First-principles data

compound & space group & case & functional & remark & ΔEf [eV] \\
\hline
hexagonal Sc-Ni-In compound Sc3Ni2In4 & P-6, no. 174 & neutral Ni-on-In antisite defect (11-fold site), 27-atom cell, from the pure elements & DFT-r2SCAN & doubtful & 0.4 \\